DFT results

Calculations on Hf2ZrGaN (Cmcm) with r2SCAN yield a V/N of 16.6 A^3/atom.

Calculations on the (201) surface of Zr2Al (I4/mcm) with r2SCAN yield a surface energy per unit area of 1.92 J/m^2.

With r2SCANh, we obtain for cubic CO32Sn3Sr24 (Pm-3m) a calculated bandgap of 2.45 eV.

With r2SCAN, we obtain for Cu2Ga2SeS3 (C2) a V/N of 19.3 A^3/atom.

With HSE06+D3, we obtain for TiSnS3 (Pnma) a calculated bandgap of 0.60 eV.

With HSE06, we obtain for YScO3 (Pnma) a calculated smallest direct band-gap energy Eg,dir of 6.34 eV.

Calculations on MgGeAs2 (I-42d) (carriers: electrons) with PBEsol, with HSE06's band energies yield an acoustic-phonon resistivity share ρac/ρ for electrons (nearest 5%) of 5 % and a m*_DOS (electrons, HSE06 bands) of 0.11 mₑ.

Calculations on the (111) face of orthorhombic nickel boride Ni3B (Pnma) (NM calculation) with PBEsol yield a work function φ of 4.84 eV.

Calculations on Hf5Re4In (P4/mmm) with r2SCAN yield a K0 of 174 GPa.

Calculations on Ta5GeSi2 (I4/mcm) with r2SCAN (remark: −3.43 eV on another face) yield a ΔE_N* (r2SCAN) of -3.02 eV.

Calculations on monoclinic La16Mo7O48S (Cm) with HSE06 yield a calculated bandgap of 4.93 eV.

Calculations on a dilute C solute in Ti2PtN (Cmcm) with PBEsol yield a N-site substitutional solution enthalpy of C of -0.86 eV, a heat of solution of carbon on the nitrogen sublattice at the solubility limit of 0.23 eV and a change in supercell volume on replacing one nitrogen atom with carbon of 1.6 Å^3.

With G0W0@r2SCAN (with r2SCAN's spin-orbit coupling added), we obtain for orthorhombic bismuth molybdenum oxide Bi2MoO6 (Cmce) a calculated minimum direct band gap (G0W0+SOC) of 1.07 eV and a calculated Eg,dir − Eg (G0W0+SOC) of 0.00 eV.

With the study of a defect (r2SCAN, against HSE06's band edges), we obtain for a Si-on-Sb antisite in monoclinic ordered ZnSiSb0.5As1.5 (C2) an energy of formation of the defect with the Fermi energy at the gap centre, in the growth limit that favours it of 0.24 eV.

Calculations on rhombohedral scandium sulfide Sc3S2 (R-3m) with r2SCAN+rVV10 yield a formation enthalpy of -1.72 eV atom⁻¹.

Calculations on orthorhombic Cd3S2Te (Cmc2_1) with r2SCAN yield an effective mass of electrons of 0.14 mₑ.

With r2SCAN, we obtain for orthorhombic lutetium vanadium oxide LuVO4 (Cmcm) a calculated bandgap of 3.62 eV. In experiments on LuVO4 (I41/amd), the band gap is 3.8 eV (single crystal).

With r2SCAN+rVV10, we obtain for cubic barium nickel tungsten oxide Ba2NiWO6 (Fm-3m) a max. atomic moment of 1.67 Bohr magnetons, a magnetization of 0.00 T and an E(lowest non-FM order) − E(FM) of -22 meV per magnetic atom. As measured, it has an ordered moment of 2.3 μB (perovskite, for Ni, neutron diffraction).

Calculations on orthorhombic B3O6Y (Ibam) with HSE06 yield a calculated smallest direct band-gap energy Eg,dir of 7.20 eV.

With r2SCAN, we obtain for hexagonal barium magnesium silicide Ba2Mg6Si3 (P-62m) a magnetization M of 0.00 μ_B/atom.

Calculations on AgGaGe2Se6 (Cc) with G0W0 with spin-orbit coupling yield a calculated bandgap of 2.42 eV. Experimentally, AgGaGe2Se6 (phase not stated) has an optical gap of 2.32 eV (single crystal, 100 K, photon energy at absorption coefficient 300 cm-1, optical absorption edge).

With the study of doping limits (r2SCAN, against HSE06's band edges), we obtain for monoclinic O4Y2 (C2/m) an E_CBM − E_pin for n-type doping of 3.02 eV, a p-type Fermi-level pinning energy above the valence-band maximum of 0.14 eV and a lesser of the p-type doping limit above EV and the n-type doping limit below EC of 0.14 eV.

Calculations on a Co interstitial in trigonal titanium niobium tin carbide TiNb3Sn2C2 (P3m1) with r2SCAN yield a binding energy Eb of one inserted Co atom of -2.59 eV, a partial atomic volume of a single added Co atom of 14.2 Å^3 and a ΔM_tot of the cell on adding one Co atom of 0.00 Bohr magnetons.

Calculations on monoclinic BMn2O4 (P2_1/c) with r2SCAN+U yield a G-modulus of 55 GPa and an elastic modulus (E) of 145 GPa.

With r2SCAN, from the Fermi surface, we obtain for hexagonal intermetallic SrCo2Al9 (P6/mmm) a directionally averaged Drude plasma energy of 3.37 eV.

With r2SCAN, we obtain for the (0001) face of rhombohedral intermetallic Zr2TaFe8Al (R3m) (remark: on the Fe side of (0001), with the saddle 0.08 eV below the gas) an activation barrier Ea for dissociative adsorption of NH3(g) calculated with the r2SCAN functional of 0.00 eV.

With r2SCAN, we obtain for cubic lithium magnesium silicide Li2MgSi (P-43m) a formation enthalpy of -0.27 eV atom⁻¹.

Calculations on orthorhombic intermetallic ZrVFe (Amm2) with r2SCAN yield a density ρ of 6.97 g/cm^3, a formation energy ΔEcp relative to the most competing phases of 11 meV/atom, a cohesive energy of 5.10 eV atom⁻¹ and a density of states at the Fermi level of 0.76 per eV per atom.

With r2SCAN, we obtain for monoclinic dysprosium hafnium oxide Dy2HfO5 (C2/c) a G-modulus of 52 GPa and an elastic modulus (E) of 137 GPa.

Calculations on monoclinic potassium copper thorium sulfide K2Cu2ThS4 (C2/m) with r2SCAN yield a formation enthalpy of -1.43 eV atom⁻¹.

Calculations on the (20-21) face of hexagonal iron gallium germanide Fe3GaGe2 (P6/mmm) with r2SCAN yield a work function φ of 4.47 eV.

Calculations on trigonal zirconium gallium carbide ZrGa4C4 (P-3m1) with r2SCAN yield a density ρ of 6.20 g/cm^3, a formation energy ΔEcp relative to the most competing phases of 362 meV/atom, a cohesive energy of 5.15 eV atom⁻¹ and a density of states at the Fermi level of 0.11 per eV per atom.